DFT results

* monoclinic C6N6O3 in P21, #4, under 2 GPa pressure: r²SCAN+D3(BJ) electron effective mass m* 2.20 m₀
* orthorhombic AgKO2 in Pmmm, #47: MGGAC electron effective mass m* 0.83 m₀
* monoclinic C4H9N5 in C2/c, #15: rVV10 electron effective mass m* 3.96 m₀
* KGaSe2 in I-42d: HSE06 hybrid DFT electron effective mass m* 0.29 m₀
* tetragonal Pt4Zr3As4 in I-42m, #121, constrained to the Zr3Pt4Sb4 lattice: HISS electron effective mass m* 0.20 m₀
* rhombohedral Ag2KPCl6 in R3, #146: rev-vdW-DF2 electron effective mass m* 1.64 m₀
* hexagonal MgSnSeTe in P63mc, #186: HSE06 hybrid DFT electron effective mass m* 0.33 m₀
* KMgBiCl6 in P312, at 3 GPa: r2SCAN meta-GGA electron effective mass m* 1.23 m₀
* HfSiO4 in Cmmm, -2.4% biaxial strain in the (010) plane: r2SCAN meta-GGA electron effective mass m* 0.61 m₀
* ZrP2O6H2 in P-3m1, +1.6% biaxial strain in the (0001) plane: rev-vdW-DF2 electron effective mass m* 0.92 m₀
* tetragonal TiAgLaO4 in P4/nmm, #129, under 6 GPa pressure: r2SCAN meta-GGA electron effective mass m* 0.70 m₀
* monoclinic C5H8Te3 in C2/c, #15: r²SCAN+D3(BJ) electron effective mass m* 0.93 m₀
* trigonal ZnO in P3m1, #156: r2SCAN meta-GGA electron effective mass m* 0.18 m₀; vs experimental value: ZnO (P63mc): electron mass 0.28 m_e (density-of-states)
* cubic IrLiCs2O6 in Fm-3m, #225: DFT (PBEsol) electron effective mass m* 0.84 m₀
* tetragonal Sr2SiO4 in I4/mmm, #139: DFT-LDA electron effective mass m* 0.52 m₀
* rhombohedral Al4As3Sb in R3m, #160, uniaxially strained by -1% along [0001]: HSEsol electron effective mass m* 0.31 m₀
* orthorhombic CdSr2AsSb in Cmc21, #36: DFT (PBEsol) electron effective mass m* 0.09 m₀
* Sc4SSeTe4 in Cm: rVV10 (remark: doubtful) electron effective mass m* 0.62 m₀
* C8H10BrNO in P-1: rVV10 electron effective mass m* 2.89 m₀
* rhombohedral PdSrP2O6 in R3, #146: rSCAN electron effective mass m* 0.68 m₀
* paraelectric thiourea (CH4N2S), under 6 GPa pressure: HSE06+D3 electron effective mass m* 1.15 m₀
* trigonal Al5InP2As4 in P3m1, #156: DFT (PBEsol) electron effective mass m* 0.34 m₀
* trigonal IrTeBr in P3m1, #156: rev-vdW-DF2 electron effective mass m* 0.86 m₀
* rhombohedral ZnPb3STe3 in R3m, #160: DFT (PBEsol) electron effective mass m* 0.85 m₀